First-principles data

gas-phase reaction SeH(OtBu) → SeH(OH) + Me2C=CH2 by PBE0-D3(BJ) (remark: not checked against measurements) → enthalpy change of the reaction at 298 K 75.3 kJ/mol, entropy of reaction at 298 K and 1 bar 176 J/(mol K)
gas-phase reaction Nb(NEt2)5 → Nb(NHEt)(NEt2)4 + C2H4 by ωB97M-V//PBE0-D3(BJ) (remark: not checked against measurements) → enthalpy change of the reaction at 298 K 74.2 kJ/mol, Gibbs free energy of reaction at 298 K and 1 bar 20 kJ/mol, Gibbs free energy of reaction at 500 K and 1 bar -18 kJ/mol, Gibbs free energy of reaction at 700 K and 1 bar -55 kJ/mol